## Sn2Pb2SeTe3 [R-3m]
PET-OMat-S (machine-learned potential) results
volume: 32.8 Å³/atom

## Cu4AgPtNi2 [Pmm2]
DFT (r2SCAN) results
density: 11.27 g/cm³
mean distance to the nearest neighbour: 2.511 Å
lattice constant a: 2.648 Å
lattice constant b: 7.101 Å
lattice constant c: 5.284 Å
mean distance from Ni to its 12 nearest neighbours: 2.596 Å